DFT results

the cesium silver barium chloride Cs3Ag2BaCl9 in P-3m1 was studied in HSE, where its calculated band-gap energy equals 0.0 eV. V6PtSi in Pm-3 was studied in r²SCAN, where its average QTAIM charge of V equals 0.64 e, its average QTAIM charge of Pt equals -2.35 e and its average QTAIM charge of Si equals -1.46 e. Rb3SrNp2O9 in P3m1 was studied in r2SCAN+U, where its minimum Np–O interatomic distance equals 1.96 Å, its minimum Sr–O interatomic distance equals 2.45 Å and its minimum Rb–O interatomic distance equals 3.04 Å. AuCu3-type Tl3Y in Pm-3m was studied in r²SCAN, where its L* equals 88, its redness (a*) equals -1, its b* equals 6 and its C* equals 6. Within r²SCAN, the La-Mg-Zn compound La2Mg2Zn15 in R-3m is found to have a minimum Zn–Zn interatomic distance of 2.60 Å, a minimum Mg–Mg interatomic distance of 2.75 Å and a minimum La–Mg interatomic distance of 3.19 Å. Within r²SCAN, PtGeAs in Pbca is found to have a Vzz(Ge) of 14.7 ×10²¹ V/m², a quadrupole asymmetry parameter for germanium of 0.84, a magnitude of CQ(Ge) of 69.7 MHz, a highest-frequency Ge NQR line of 10.9 MHz, a Vzz(As) of 5.48 ×10²¹ V/m² and a quadrupole asymmetry parameter for arsenic of 0.90. Y2PoSe2 in Immm was studied in HSE, where its calculated band-gap energy equals 2.0 eV. η-Fe3Mo3N was studied in r²SCAN, where its magnetic polarization J equals 1.14 T and its spin polarisation at the Fermi level equals -3 %. Nb4KO5F in P4/mmm was studied in r²SCAN, where its elastic shear modulus equals 96.4 GPa, its Young's modulus of elasticity equals 241 GPa, its ν equals 0.25, its theoretical density equals 5.83 g cm⁻³, its inverse volume compressibility equals 151 GPa and its elastic anisotropy index Aᵁ equals 1.4. Within r²SCAN, the V-Mo-Cr compound V2MoCr8 in C2/m is found to have a V 3d projected DOS at the Fermi level (states/eV per V atom) of 0.97, a Mo 4d projected DOS at the Fermi level (states/eV per Mo atom) of 0.24 and a Cr 3d projected DOS at the Fermi level (states/eV per Cr atom) of 0.26. Sr3SbBO3 in P63/mmc was studied in r²SCAN, where its density-of-states mass of conduction electrons equals 2.0 m₀, its 300 K effective density of conduction-band states NC equals 6.8e+19 per cm³, its energy separation to the next conduction band equals 0.03 eV, its mh equals 3.5 m₀, its hole density-of-states effective mass equals 6.9 m₀ and its valence band effective density of states Nv at 300 K equals 4.5e+20 per cm³. Within r²SCAN, NiGaSb in F-43m is found to have a L* of 84, a redness (a*) of -7, a b* of 5 and a C* of 8. Within r²SCAN, the V-Al compound V5Al in Cmmm is found to have a D(EF) of 0.79 per eV per atom. the Sr-Zn-Ga compound Sr3ZnGa in Cmcm was studied in r2SCAN+rVV10, where its intensity reflection coefficient at 450 nm equals 58 %, its intensity reflection coefficient at 550 nm equals 61 %, its intensity reflection coefficient at 633 nm equals 64 % and its intensity reflection coefficient at 650 nm equals 64 %. Within r²SCAN, the iron chromium selenide Fe2CrSe4 in P-1 is found to have a mean Fe spin moment together with the spin it induces in its surroundings of 3.92 μB and a mean Cr spin moment together with the spin it induces in its surroundings of 2.97 μB. Within r²SCAN, the Ca-La-Au compound CaLa2Au3 in P4/mmm is found to have an imaginary part of the interband dielectric function at 3 eV of 3.8 and an imaginary part of the interband dielectric function at 5 eV of 7.9.